We ran SOGGA11 on Ge2C (space group I-4m2) and found that its average DOS within approximately ±0.2 eV of the Fermi level is 0.234 states/eV per atom.